First-principles data

initially bare Ge(100), with buckled dimers (p(2×2)), after adsorbing 12.5 N per nm², reaction NH3(g) → N(surface) + 3/2 H2(g), 1.28 nm² cell / r²SCAN+rVV10 (remark: this method missed its lab check on metals; a rebuilt layer, which a real surface needn't reach) / average ΔE of reaction over the coverage range from zero to the present coverage: 1.02 eV
4H-SiC(11-20) covered with H, reaction CH3(g) + H* → CH4(g) (abstraction by a radical) at a surface Si atom, 1.07 nm² slab cell / r²SCAN+rVV10 / ZPE correction to the activation barrier, relative to the adsorbed state: -0.02 eV / ZPE correction to the apparent activation barrier, measured from the separated reactants: 0.01 eV / ZPE contribution to the adsorption energy of the precursor state before reaction: 0.04 eV / change in the reaction energy on including ZPE, for separated reactants going to separated products: 0.16 eV
clean Ru(0001), tris(dimethylamino)silane adsorbed on a full inhibitor layer of (dimethylamino)trimethylsilane (bound by SiMe3(NMe2) → SiC5H14N* + ½ H2; 1.9 per nm²), lateral cell area: 1.57 nm² / r²SCAN+rVV10 / nearest-neighbour distance from the molecule's Si to inhibitor H: 2.91 Å / z-position of the precursor Si relative to the top heavy atom of the undisturbed layer: 2.2 Å / Bader net charge of the adsorbate: 0.01 e
gaseous Al(CF3)3, name: tris(trifluoromethyl)aluminium / r²SCAN-D4//ωB97X-D3(BJ) (remark: this method's mean absolute error is over its lab check's limit) / IP_vert: 11.03 eV
NMe3 adsorbed on amorphous Al2O3 with 7.2 OH per nm², molecularly adsorbed at 0.90 per nm² / ωB97M-V//r²SCAN+rVV10 (remark: not checked against measurements; one small patch, and a learned potential made the glass; the surface is metastable, as it has a lower form) / Ead (negative values indicate attraction to the surface): -1.50 eV
gaseous SiMe3(NEt2), name: (diethylamino)trimethylsilane / binary-encounter-Bethe (BEB) theory on Hartree-Fock orbitals with an ωB97M-V threshold (remark: not checked against measurements) / total electron ionization cross section at 8 eV: 0.0417 Å² / total electron ionization cross section at 10 eV: 0.440 Å² / total electron ionization cross section at 12 eV: 0.877 Å² / total electron ionization cross section at 15 eV: 2.63 Å² / total electron ionization cross section at 20 eV: 8.20 Å² / total electron ionization cross section at 30 eV: 16.4 Å²
Al(Me-amd)I adsorbed on Al/Ir-terminated IrAl(110), Me-amd: N,N'-dimethylacetamidinate / RPBE//rev-vdW-DF2 (remark: the same calculation in rev-vdW-DF2 missed its lab check; some starts fell apart, so it may be short-lived) / formation energy w.r.t. Al(s) + CH4(g) + NH3(g) + HI(g) + H2(g): 1.83 eV
Ir [Fm-3m], free-standing 0.44 nm thick (111) film, 2 atomic layers, 300 K, current along [10-1] / PBEsol + non-self-consistent spin-orbit coupling on rescaled r²SCAN geometries (remark: not checked against measurements) / ballistic Landauer conductance per unit width at μ − EF = -0.2 eV: 11.7 G₀/nm / ballistic Landauer conductance per unit width at μ − EF = -0.1 eV: 11.7 G₀/nm / ballistic Landauer conductance per unit width at μ − EF = +0.1 eV: 12.2 G₀/nm / ballistic Landauer conductance per unit width at μ − EF = +0.2 eV: 11.3 G₀/nm
the gas-phase dissociative electron attachment e⁻ + ReS2 → ReS + S⁻ / ωB97M-V//ωB97X-D3(BJ) (remark: not checked against measurements; a ground state's spin is unsure) / thermodynamic energy threshold E_thr at 0 K: 2.87 eV
amorphous In-Ga-Zn oxide (In:Ga:Zn = 2:1:1), Zn atom (neighbours O at 1.95, 1.95 and 2.14 Å; nearest metal In at 2.77 Å; 1.69 Å from the defect) with the most spin in its sphere at an O vacancy (charge +1; the missing O was bonded to 1 In, 1 Ga and 1 Zn; nearest metals Zn at 1.7 Å, Ga at 2.0 Å, In at 2.2 Å, Ga at 2.8 Å and Zn at 3.5 Å) / HSE06 on r²SCAN geometries (remark: a learned potential made the glass; it may ionize in a larger cell; this form is never the stable one in HSE06) / s-like net spin within the atom's PAW radius: 0.107 electrons / p component of the local spin magnetization in the PAW sphere: 0.074 electrons / d-orbital spin population in the atom's PAW sphere: -0.006 electrons
TaSi2 (tantalum disilicide) [#180], V_Ta-V_Si divacancy / DFT-r2SCAN (remark: this method missed its lab check on diffusion in compounds; a lower path may exist) / activation energy for migration within the ab plane: 2.99 eV / activation enthalpy of diffusion perpendicular to c, ΔHf + ΔHm, at stoichiometry and 300 °C: 6.92 eV / migration barrier along c: 2.99 eV / activation energy for diffusion along c (formation + migration), stoichiometric crystal at 300 °C: 6.92 eV
Al(acac)Cl2 fragment (acac = acetylacetonate) on the Al/Ni-terminated NiAl(110) surface, acac: acetylacetonate / detailed balance with unit sticking on rev-vdW-DF2 (remark: this method missed its lab check on binding energies) / log10(k_des/s⁻¹) at 200 °C: 7.3 / log10(k_des/s⁻¹) at 300 °C: 9.1 / log10(k_des/s⁻¹) at 400 °C: 10.3